Simulation summary

gamma-CuI (F-43m) was studied in PBEsol+D3(BJ), where its birefringence n$_{∥}$ − n$_{⊥}$ relative to the optic axis equals 0.000.
Within DFT (PBEsol), tetragonal BaTiO3 (P4mm) (remark: doubtful) is found to have a birefringence n$_{∥}$ − n$_{⊥}$ relative to the optic axis of -0.161. Experiment gives it a size of the birefringence of 0.056 (single crystal, at 546 nm, 298 K).
CdCl2 (R-3m) (+2% biaxial strain in the (0001) plane) was studied in PBE+D3(BJ) (remark: doubtful), where its birefringence n$_{∥}$ − n$_{⊥}$ relative to the optic axis equals -0.186.
Within PBE+D3, zinc-blende CdS (F-43m) is found to have a birefringence n$_{∥}$ − n$_{⊥}$ relative to the optic axis of 0.000. Experiment gives CdS (P63mc) a size of the birefringence of 0.023 (cadmium yellow pigment).
Within r2SCAN meta-GGA, N$_{2}$STh$_{2}$ (I4/mmm) (remark: doubtful: two programs disagree under PBEsol) is found to have a birefringence n$_{∥}$ − n$_{⊥}$ relative to the optic axis of -0.184.
AgCl (silver monochloride) (F$\bar{4}$3m) was studied in DFT (PBE), where its birefringence n$_{∥}$ − n$_{⊥}$ relative to the optic axis equals 0.000.